Calculated properties

According to r2SCAN meta-GGA, interstitial nitrogen in cubic diamond (C) (lowest formation energy configuration for each q) has a relaxation volume (charge 0) of 10.1 Å³, a slope of the formation energy with tensile biaxial strain in the (001) plane (charge 0, minimum over orientations) of -698 meV/%, a slope of the formation energy with tensile biaxial strain in the (001) plane (charge 0, maximum over orientations) of -120 meV/%, a slope of the formation energy with tensile strain under uniaxial stress along [110] (charge 0, minimum over orientations) of -344 meV/% and a slope of the formation energy with tensile strain under uniaxial stress along [110] (charge 0, maximum over orientations) of -50 meV/%.
At the r2SCAN meta-GGA level, an O atom (bonded to 1 In and 3 Ga; 3.89 Å from the defect) at an O vacancy (charge 0; the missing O was bonded to 1 In and 2 Ga; nearest metals Ga at 1.7 Å, In at 2.0 Å, Ga at 2.1 Å, Ga at 3.0 Å and Zn at 3.3 Å) in amorphous InGaZnO4 (cooled at 270 K/ps) (remark: such values missed their lab check; a learned potential made the glass) shows a quadrupole coupling C_Q of ¹⁷O of -2.02 MHz and a field-gradient asymmetry η of 0.79.
At the r2SCAN+rVV10 level, a Pbcn HfO₂ (011) slab in vacuum (7 cation layers) (indexing cell: 4.9 × 5.7 × 5.2 Å, adsorbates: none) (remark: not checked against measurements; the k-mesh can miss a band edge) shows an ionisation energy (mean of both faces) of 7.46 eV, an electron affinity (mean of both faces) of 2.67 eV and a calculated band gap (counting any surface states) of 4.80 eV.
According to r2SCAN+rVV10, one Cu atom on free-standing pristine monolayer 1H-WSe₂, at 2% biaxial tension (remark: not checked against measurements) has a barrier to pass through the sheet from where it lands of 1.46 eV.
At the r2SCAN+rVV10 level, t-phase (P42/nmc) ZrO₂ containing 6.25 at.% Sr on a cation basis and compensating V_O on 3.12% of the O sites, with Sr successively filling adjacent cation planes parallel to (001) of the polar phase (unstrained Zr₃₀Sr₂O₆₂ supercell) (remark: the tetragonal cell is distorted, and is tetragonal only on average) shows a density of 5.928 g/cm³ and an effective polar phonon frequency of 261 cm-1.
At the HSE06 hybrid DFT level, polar orthorhombic (Pca21) HfO2 with uncompensated vacancies on 3.12% of the O sites (stress-free, Hf32O62 cell, single domain, axis 1 the long one and 3 along the polarization as counted from fluorite) (remark: not checked against measurements) shows a piezoelectric constant e33 of -1.47 C/m², a piezoelectric constant e31 of -1.66 C/m², a piezoelectric constant e32 of -1.35 C/m², a piezoelectric constant e15 of -0.25 C/m² and a piezoelectric constant e24 of 0.56 C/m².
According to r2SCAN+rVV10, an unsupported (111) nanosheet comprising 5 cationic layers of m-Hf₀.₅Zr₀.₅O₂ (P21/c) (clean slab, biaxial strain ε = -1.5%, Hf planes alternating with Zr planes) (remark: not checked against measurements) has an effective coordination number in cation layer 1 (counted from the face with the higher vacuum level) of 5.6, an effective coordination number in cation layer 2 (counted from the face with the higher vacuum level) of 6.7, an effective coordination number in cation layer 3 (counted from the face with the higher vacuum level) of 6.7, an effective coordination number in cation layer 4 (counted from the face with the higher vacuum level) of 6.7 and an effective coordination number in cation layer 5 (counted from the face with the higher vacuum level) of 5.6.
According to r2SCAN+rVV10, polar o-ZrO₂ with 3.12% of the cations replaced by Sr and 1.56% of the O sites left vacant as compensation (in-plane lattice fixed to the polar phase's (111) plane at -3% biaxial strain, most stable orientation of this phase, one Zr₃₁SrO₆₃ special quasirandom structure) (remark: not checked against measurements) has an energy relative to the polar Pca21 film of -0.3 meV per formula unit.
According to HSE06 hybrid DFT, an Si2N• center near the Si₃N₄/Si(001) interface (0.0 Å into the Si from interface 2, total charge +1, reaction: among the atoms of N-H + H in a bond of the channel, a step that breaks Si-H and Si-H and forms Si-Si and N-H) (remark: one path at one site in one model; a more direct path may be much lower; this method missed its lab check) has a reverse barrier of 2.30 eV.
At the HSE06 on r2SCAN geometries level, O_i at the P core of the Lomer edge dislocation in GaP (space group F-43m) (Burgers vector 1/2⟨110⟩, line along ⟨110⟩, glide plane (001), core structure: 5/7 ring, one defect per 15.4 Å of line) (remark: not checked against measurements; the crystal between the cell's cores is strongly sheared) shows a most stable charge state (at the core, Fermi level at mid-gap) of 0.00 e, a most stable charge state (in the bulk, Fermi level at mid-gap) of 0.00 e, a transition level above the bulk valence band (0/-2, at the core) of 1.24 eV and a transition level above the bulk valence band (0/-2, in the bulk) of 2.02 eV.
According to DFT-LDA, t-phase HfO₂ (space group P42/nmc) with 12.5 cation% Y and 12.5 cation% Ta (zero external stress, random alloy modelled by one Hf₂₄Y₄Ta₄O₆₄ SQS) (remark: the same calculation in r2SCAN+rVV10 missed its lab check) has an energy relative to the polar Pca21 phase of 15.0 meV per formula unit.
According to B3LYP-D4/C-PCM with no outer waters, the aqueous [Ni(C₂O₄)(H₂O)₄] complex (octahedral, triplet, ligand bound by 2 carboxyl O; ligand, in any protonation state: oxalate) has a highest harmonic wavenumber of 3825 cm-1.